Simulation summary

Crystal, Space group, Theory, Unscreened Drude plasma frequency ħω_p [eV], Minimum unscreened ħω_p over polarizations [eV], Position of the lowest plasmon resonance [eV], Localised surface plasmon Q factor (−ε_1/ε_2) for 633 nm light, α_s (opaque sample) [%], Daylight transmittance of a 10 nm film [%]
orthorhombic Ag10Pd2Sr, Fmmm, r2SCAN, 5.40, 5.26, 7.07, 1.4, 26, 44